Calculated properties

hydroxyl-covered monoclinic ZrO2(-111) with a bridging OH density of 4.5 × 10¹⁴ cm⁻², surface Zr atom (bonded to 6 O, and to F of the adsorbate; 1.7 Å below the adsorbate-free surface's top heavy atom) beside reacted HF (split into F (on Zr) and H (on O)), adsorbate coverage of 0.75 per nm² by PBEsol ΔSCF on r2SCAN+rVV10 geometries (remark: its lab check passed, but had no case like this; other products may be lower; less sure for a transition metal in a compound) -> core-level Zr 3d5/2 binding-energy shift (relative to the substrate's own line) 0.17 eV